First-principles data

With HSE06+D3, we obtain for AgSi2SbAs2 (Cmc21) a volume of 23.1 Å³ per atom.